Simulation summary

## gas-phase ligand-exchange reaction SiBr₄ + SiH₂Cl₂ → SiHBr₃ + SiHBrCl₂
transition-state theory with Eckart tunneling on r²SCAN-D4//ωB97X-D3(BJ) results
remark: not checked against measurements
common logarithm of the high-pressure limiting rate coefficient in cm³ molecule⁻¹ s⁻¹ at 100 °C: -38.5
common logarithm of the high-pressure limiting rate coefficient in cm³ molecule⁻¹ s⁻¹ at 200 °C: -33.5
common logarithm of the high-pressure limiting rate coefficient in cm³ molecule⁻¹ s⁻¹ at 300 °C: -30.2
common logarithm of the high-pressure limiting rate coefficient in cm³ molecule⁻¹ s⁻¹ at 400 °C: -27.9

## gas-phase oxidative addition Ir(EtCp)(CO) + NH3 → IrH(EtCp)(NH2)(CO)
transition-state theory with Eckart tunneling on PW6B95-D3(BJ)//ωB97X-D3(BJ) results
remark: the same calculation in ωB97M-V missed its lab check on rates; needs a change of spin, so may be far slower; overstated, as the saddle lies below the reactants; may be far slower at low pressure; strong spin-orbit coupling is left out
log10(k∞/cm³ molecule⁻¹ s⁻¹) at 100 °C on the singlet surface: -9.7
log10(k∞/cm³ molecule⁻¹ s⁻¹) at 200 °C on the singlet surface: -10.6
log10(k∞/cm³ molecule⁻¹ s⁻¹) at 300 °C on the singlet surface: -11.2
log10(k∞/cm³ molecule⁻¹ s⁻¹) at 400 °C on the singlet surface: -11.5

## gas-phase abstraction Ru(CH3)Cp(CO)2 + NH2 → Ru(CH2)Cp(CO)2 + NH3
transition-state theory with Eckart tunneling on PBE0-D3(BJ)//ωB97X-D3(BJ) results
remark: not checked against measurements
common logarithm of the high-pressure limiting rate coefficient in cm³ molecule⁻¹ s⁻¹ at 100 °C: -13.7
common logarithm of the high-pressure limiting rate coefficient in cm³ molecule⁻¹ s⁻¹ at 200 °C: -13.6
common logarithm of the high-pressure limiting rate coefficient in cm³ molecule⁻¹ s⁻¹ at 300 °C: -13.5
common logarithm of the high-pressure limiting rate coefficient in cm³ molecule⁻¹ s⁻¹ at 400 °C: -13.4

## the gas-phase protolysis SiF2(NH2)2 + NH3 → SiF(NH2)3 + HF
transition-state theory with Eckart tunneling on PW6B95-D3(BJ)//ωB97X-D3(BJ) results
remark: the same calculation in ωB97M-V missed its lab check on rates
common logarithm of the high-pressure limiting rate coefficient in cm³ molecule⁻¹ s⁻¹ at 100 °C: -26.2
common logarithm of the high-pressure limiting rate coefficient in cm³ molecule⁻¹ s⁻¹ at 200 °C: -23.7
common logarithm of the high-pressure limiting rate coefficient in cm³ molecule⁻¹ s⁻¹ at 300 °C: -22.0
common logarithm of the high-pressure limiting rate coefficient in cm³ molecule⁻¹ s⁻¹ at 400 °C: -20.8